Simulation summary

[optB88-vdW//rev-vdW-DF2] SiF2I(ads) → SiF2(ads) + I(ads) on C54-TiSi2(131) (Si/Ti termination, a < b < c) (remark: the same calculation in rev-vdW-DF2 missed its lab check): Ea from the adsorbed reactant = 0.02 eV
[r2SCAN ΔSCF] amorphous InGaZnO_x (In/Ga/Zn molar ratio 5/1/6), Ga atom (neighbours O at 1.81, 1.87, 1.93 and 1.98 Å; H at 1.83 Å; nearest metal In at 3.01 Å; 1.83 Å from the defect) at an O vacancy holding one H (charge +1; as H on metal; the missing O was bonded to 1 In, 1 Ga and 2 Zn; nearest metals Ga at 1.8 Å, Zn at 2.0 Å, In at 2.1 Å, Zn at 2.7 Å and Zn at 3.0 Å) (remark: not checked against measurements; a learned potential made the glass; without the cell's charged background, about 0.2 eV higher per unit of positive charge): EB(Ga 2p) − ⟨EB(Ga 2p, defect-free film)⟩ = 0.19 eV
[harmonic transition-state theory on optB88-vdW//rev-vdW-DF2] reaction H2O* + O* → 2 OH* on Ru/Si-terminated CsCl-type RuSi(110) (remark: the same calculation in rev-vdW-DF2 missed its lab check on barriers): base-10 logarithm of the per-site forward rate constant in s⁻¹ at 200 °C and unit coverages = 9.5, base-10 logarithm of the per-site forward rate constant in s⁻¹ at 300 °C and unit coverages = 9.8, base-10 logarithm of the per-site forward rate constant in s⁻¹ at 400 °C and unit coverages = 10.0, log10(k_rev/s⁻¹) at 300 °C, per site at unit coverages = 6.0
[transition-state theory on r2SCAN+rVV10 (no better than guessing on published processes)] Ru(0001) (bare) versus SiOCH, represented by methylated amorphous SiO2 with 2.8 Si–CH3 and 1.4 OH per nm², initial uptake of (ethylcyclopentadienyl)(pyrrolyl)ruthenium after the inhibitor aniline (100 Pa; a full layer wherever it stays), 10 Pa precursor partial pressure (remark: this method missed its lab check on sticking probabilities; first steps on ideal surfaces, not a film's selectivity; one patch of a glass that a learned potential made; the slab may have a lower form; this approach missed its lab check on selectivity; uptake on Ru(0001) may be too high; uptake on SiOCH is rough): log10[uptake rate on Ru(0001) / uptake rate on SiOCH] at 150 °C = 13.9, log10[uptake rate on Ru(0001) / uptake rate on SiOCH] at 250 °C = 11.4, log10[uptake rate on Ru(0001) / uptake rate on SiOCH] at 350 °C = 9.7
[DD-PBE0] V_O in a-Ga-Zn-O (Ga:Zn = 1:5), 150-atom model no. 6 (remark: a learned potential made the glass; not checked against measurements; corrected for the glass's own relaxation): +2/0 transition level depth below the conduction band edge, from the global-minimum site of each charge state = 0.37 eV
[RPBE] B substituting for Si at the coincidence interface of tetragonal WSi2(110) with Si-terminated 3C-SiC(111), one impurity atom per 0.71 nm², near-coincidence match of 4:9 surface cells, in-plane rotation 0.2°, misfit accommodated by straining SiC -1.7% and -2.5% (remark: not checked against measurements; an idealized interface, with no sites tried inside the SiC): energy of the solute at its most stable segregation site minus that on a substitutional site in bulk WSi2 = 0.12 eV
[HISS] β-Ga2O3 (space group C2/m), Ni on Ga's site, on the Ga site with 6 O neighbours at a mean 2.00 Å, net spin 0 μB at charge +1 and 1 μB at charge 0 (remark: such values missed their lab check): relaxation energy in charge state +1, from the equilibrium geometry of charge state 0 = 1.13 eV, HR factor, q = +1, starting at the q = 0 geometry = 22, effective vibrational energy ħΩ of the charge +1 state along the +1/0 configuration coordinate = 47 meV, relaxation energy in charge state 0, from the equilibrium geometry of charge state +1 = 1.16 eV, HR factor, q = 0, starting at the q = +1 geometry = 24, effective vibrational energy ħΩ of the charge 0 state along the +1/0 configuration coordinate = 42 meV
[HSE06 on r2SCAN geometries] amorphous InGaZnO_x (In/Ga/Zn molar ratio 4/1/1), In atom (bonded to 6 O; 3.36 Å from the defect) at interstitial H (charge -1; as H on metal; nearest metals Zn at 1.8 Å, In at 1.8 Å, In at 2.8 Å, Ga at 2.9 Å and In at 3.0 Å) (remark: such values missed their lab check, which had only other elements; a learned potential made the glass; usually not the lowest form at this charge): QCC C_Q for In-115 = 74 MHz
[ωB97M-V//ωB97X-D3(BJ)] gas-phase dissociative electron attachment e⁻ + SiMe2(nBu) → SiMe2⁻ + nBu (remark: not checked against measurements): thermochemical threshold at 0 K = 2.10 eV
[PBEsol] Al (space group Fm-3m), Ni on Al's site at the 1/2⟨110⟩ edge dislocation, Burgers vector 1/2⟨110⟩, line along ⟨112⟩, glide plane (111), one defect per 9.8 Å of line (remark: the same calculation in r2SCAN missed its lab check): Eb to the dislocation, positive if attractive = 0.35 eV
[ωB97X-D3(BJ)] gas-phase reaction Si(CH3)3(N(CH3)2) + SiH(OSiH3)3 → Si(CH3)3(Si(OSiH3)3) + HN(CH3)2, second reactant: a molecular model of a hydride; surface modeled: silica: entropy of activation at 298 K with respect to the free reactants (singlet channel, 1 bar standard state) = -202.1 J/(mol K), ZPVE term in the enthalpy barrier for the singlet channel with respect to infinitely separated reactants = 13.3 kJ mol⁻¹
[ωB97M-V without VV10//ωB97X-D3(BJ)] gaseous MoCp(CO), name: carbonyl(cyclopentadienyl)molybdenum (remark: not checked against measurements; a ground state's spin is unsure): mean electronic polarisability at zero frequency = 16.5 Å3
[r2SCAN+rVV10] silicon (110), monolayer hydrogen-terminated (one H per top Si atom), after 9.6 H per nm² are replaced by fluorine, removal of one surface atom as SiF2(g), 1.25 nm² supercell (remark: not checked against measurements; an upper bound): energy of removal at the most favourable site found, using surface ligands where any are needed = 3.64 eV
[HSE06] 4H-carborundum, titanium at an interstitial site, 4H phase, +3 charge state, spin-1/2 state, near-Cs symmetry: N↑ − N↓ summed over all C atoms = 0.24 electrons, N↑ − N↓ summed over all Si atoms = 0.12 electrons, N↑ − N↓ summed over all Ti atoms = 0.64 electrons
[transition-state theory on optB88-vdW//r2SCAN+rVV10] bare TiN(100) slab, reaction HfCl4 → HfCl3* + Cl* at a full inhibitor layer of pyridine (bound by pyridine → C5H4N* + ½ H2; 4.5 per nm²), 1.78 nm² supercell, gas pressure 10 Pa (remark: not checked against measurements; from a constrained structure, not a true saddle; other bonds change too; the inhibitors move aside, over an unknown barrier; the product can fall back, so it assumes a further step that takes 1 s; the top may be a constrained point on the way into the layer; with estimated vibrations): log10 of the net rate per site in s⁻¹ at 150 °C, for this reaction in the absence of competing ones = -17.5, log10 of the net rate per site in s⁻¹ at 250 °C, for this reaction in the absence of competing ones = -15.7, log10 of the net rate per site in s⁻¹ at 350 °C, for this reaction in the absence of competing ones = -15.2
[r2SCAN ΔSCF on r2SCAN+rVV10 geometries] clean α-Al2O3(0001) slab, Cl atom (in Cl3Hf; bonded to Hf, and to Al of the surface; Cl-Hf 2.60 Å, Cl-surface Al 2.24 Å) of the adsorbed product of the step HfCl4 → HfCl3* + Cl*, adsorbate coverage of 0.73 per nm² (remark: its lab check passed, but had no case like this; the product may have lower forms): binding energy Eb of the chlorine 2p3/2 level with respect to the vacuum level of the surface without adsorbates (calibrated to one measured line) = 204.76 eV
[HSE06] InGaZnO4 (space group P2/m), Re on Ga's site, with its cations ordered, in its lowest form at each charge (remark: the supercell may bias an open shell's anisotropy; not checked against measurements): change in defect formation energy at -1.5% volumetric strain under hydrostatic deformation, charge state +3, Fermi level at the VBM = 258 meV, change in defect formation energy at +1.5% volumetric strain under hydrostatic deformation, charge state +3, Fermi level at the VBM = -254 meV, E_form(ε_biax = -2%) − E_form(ε_biax = 0), (001) plane, q = +3, EF = EV = -139 meV, E_form(ε_biax = +2%) − E_form(ε_biax = 0), (001) plane, q = +3, EF = EV = 85 meV, change in defect formation energy at -1% strain under uniaxial stress along [100], charge state +3, Fermi level at the VBM = 2 meV, change in defect formation energy at +1% strain under uniaxial stress along [100], charge state +3, Fermi level at the VBM = -20 meV
[r2SCAN] ruthenium monoaluminide (space group Pm-3m, #221), Al_Ru at the (112) APB, displacement vector 1/2[11-1], after lateral displacement from the ideal structure: aluminum Bader net charge at the nearest site to the fault plane = 1.66 e, nearest-neighbor distance of Al on the site nearest the fault plane = 2.529 Å, Bader charge on Al in the bulk-like region far from the fault = 0.73 e, nearest-neighbor distance of Al far from the fault = 2.697 Å, relaxation volume far from the fault = 3.0 Å3
[transition-state theory with Eckart tunneling on PBE0-D3(BJ)//ωB97X-D3(BJ)] reaction of Nb(CH3)3Cl2 with Si2H6 to form Nb(SiH3)(CH3)3Cl and SiH3Cl in the gas phase (remark: not checked against measurements): decadic logarithm of the reaction rate constant in cm³ per molecule per second at 100 °C in the high-pressure limit = -38.0, decadic logarithm of the reaction rate constant in cm³ per molecule per second at 200 °C in the high-pressure limit = -33.3, decadic logarithm of the reaction rate constant in cm³ per molecule per second at 300 °C in the high-pressure limit = -30.1, decadic logarithm of the reaction rate constant in cm³ per molecule per second at 400 °C in the high-pressure limit = -27.9
[r2SCAN+rVV10] a free-standing (101) film of 6 cation layers cut from tetragonal (P42/nmc) HfO2, indexed on a 3.6 × 3.6 × 5.2 Å cell, bare, doped with 1 Nb for Hf and 1 N for O per 45 Å² cell, dopants in the second cation layer (remark: not checked against measurements; the doped film is only metastable): min. Nb–N dist. = 1.89 Å, average change in the vectors between bonded atoms far from any dopant = 0.02 Å
[HISS] interstitial O in amorphous In-Zn-O with an In/Zn atomic ratio of 1/1, at a site where it rests at charge 0 as a peroxide ion, with O bonded to In at 2.19 Å, In at 2.23 Å, In at 2.30 Å, and O bonded to Zn at 1.99 Å, In at 2.27 Å, Fermi level at the conduction band minimum, against ½O2 (remark: a learned potential made the glass; not checked against measurements, and a related check on crystals missed; a single hole may be bound too weakly; one site in one model; includes a lasting rearrangement of the glass): E^f (q = -1) = 0.22 eV
[rev-vdW-DF2] ethanoic acid adsorbed on an uncovered palladium (111) surface, non-dissociative adsorption, θ = 0.95 nm⁻² (remark: the same calculation in r2SCAN+rVV10 missed its lab check): energy of adsorption, negative when adsorption is favorable = -0.69 eV
[PBE0-D3(BJ)] gaseous InH2F: molecular dipole = 3.13 D, highest occupied molecular orbital (HOMO) energy = -8.77 eV, theoretical ε_LUMO − ε_HOMO = 6.90 eV, ZPE correction to the electronic energy = 35.0 kJ mol⁻¹, standard molar entropy at 298 K = 265 J/(mol K), harmonic IR peak position of the most intense band = 1885 cm^-1
[transition-state theory on r2SCAN+rVV10] bare Mo(110), MoOCl4 adsorbed on a full inhibitor layer of butylphosphonic acid (bound by BuPO3H2 → PC4H10O3* + ½ H2; 5.9 per nm²), 1.54 nm² cell, gas at 10 Pa (remark: not checked against measurements; each molecule is taken to wait as the bound ion; the adsorbed precursor is ionized, so this holds only at about one per cell; with estimated vibrations): log10 of the equilibrium fractional coverage by the intact molecule at 400 °C, ignoring reactions = 0.0
[RPBE] Ni adatom on Ni(111): nearest-neighbor Ni distance at the saddle point of the minimum-barrier hop = 2.27 Å, Δz from the clean surface's topmost atom, at the saddle point of the hop with the lowest activation energy = 1.79 Å, Bader charge in the transition state (TS) of the easiest hop = 0.07 e, magnitude of the adatom's Hirshfeld spin moment at the transition state of the lowest-barrier hop = 0.89 Bohr magnetons
[r2SCAN] ZrO2 doped with 12.5% V (cation-site basis) in the polar orthorhombic Pca2_1 phase, with 3.12% cation vacancies (cation-site basis) as charge compensation, stress-free, single Zr27V4O64 special quasirandom structure, collective polarization reversal through the nonpolar tetragonal intermediate (remark: not checked against measurements; the tetragonal structure is distorted): ferroelectric switching barrier = 71.3 meV per formula unit, E_reversed − E_initial (dopants fixed in place) = 45.6 meV per formula unit, half of the polarisation reversal 2P_s along the c-axis = 34.7 μC/cm2
[r2SCAN] zirconium(III) nitride (space group Fm-3m, #225), nickel interstitial migration: q_Bader(Ni) at the transition state = -0.09 e, local magnetic moment on Ni in the transition state = 0.0 Bohr magnetons, relaxation volume at the saddle point = 16.7 Å3, shortest Ni-N interatomic distance at the saddle point = 1.83 Å, shortest Ni-Zr interatomic distance at the saddle point = 2.14 Å
[DD-RSH-CAM] anatase (titanium(IV) oxide), substitutional bromine on the oxygen site: distance between Br and its nearest neighbor Ti in the +1 charge state = 2.40 Å, magnitude of the Br displacement from its lattice site for defect charge +1 = 0.78 Å, distance between Br and its nearest neighbor Ti in the 0 charge state = 2.40 Å, magnitude of the Br displacement from its lattice site for defect charge 0 = 0.76 Å
[r2SCAN-D4//ωB97X-D3(BJ)] gas-phase dissociative ionization e⁻ + PGMEA → CH3CHOC(O)CH3⁺ + CH2OMe + 2 e⁻, parent molecule: 1-methoxy-2-propyl acetate: thermochemical threshold at 0 K = 9.93 eV
[transition-state theory on optB88-vdW//r2SCAN+rVV10] amorphous MoO3 with 4.1 OH per nm² (a model of molybdenum's native oxide), reaction C6H6N* + H2O → aniline + OH* at a full inhibitor layer of aniline (bound by aniline + OH* → C6H6N* + H2O; 2.7 per nm²), 1.46 nm² cell, gas at 10 Pa (remark: r2SCAN+rVV10 missed its lab check on layers' densities and losses; from a constrained structure, not a true saddle; one patch of a glass that a learned potential made; with estimated vibrations): log10 of the net rate per site in s⁻¹ at 150 °C, for this reaction in the absence of competing ones = 0.4, log10 of the net rate per site in s⁻¹ at 250 °C, for this reaction in the absence of competing ones = 0.9, log10 of the net rate per site in s⁻¹ at 350 °C, for this reaction in the absence of competing ones = 1.3, log10 of the net rate per site in s⁻¹ at 450 °C, for this reaction in the absence of competing ones = 1.6
[r2SCAN + Boltzmann transport with a constant relaxation time] Ga5 Ta6 (space group P63/mmc, #194), DFT-r2SCAN optimised crystal structure (remark: this method missed its lab check on Hall coefficients for a constant mean free path): ordinary low-field Hall coefficient RH for B ∥ a at 295 K (negative for electrons) = 9.65 ×10⁻¹⁰ m³/C, weak-field ordinary Hall constant at 295 K for a c-axis field (positive if hole-like) = 6.56 ×10⁻¹⁰ m³/C, directionally averaged low-field Hall coefficient R0 at T = 295 K = 8.62 ×10⁻¹⁰ m³/C
[ωB97M-V//ωB97X-D3(BJ)] reactant complex of the gas-phase oxidative addition Ru(chd)(CO)2 + Si2H6 → Ru(SiH3)2(chd)(CO)2, singlet; chd: 1,3-cyclohexadiene (remark: not checked against measurements): H(298 K) − ΣH(free reactants, 298 K) = -119.1 kJ mol⁻¹